DFT results

r²SCAN run on cadmium germanium phosphide chalcopyrite finished: volumetric mass density = 4.57 g/cm^3, E_hull (compound itself excluded from the hull) = -18 meV per atom, crystal binding energy relative to isolated atoms = 3.10 eV per atom; vs experiment: density = 4.48 g/cm³ (chalcopyrite)
the study of a molecule's splitting in DFT (r2SCAN, on a path from the gas that only a learned potential relaxed) run on dititanium carbide(0001) surface (space group R3̄m) (remark: on (0001)) finished: energy barrier for dissociating gaseous H₂O on the surface (r²SCAN) = 0.00 eV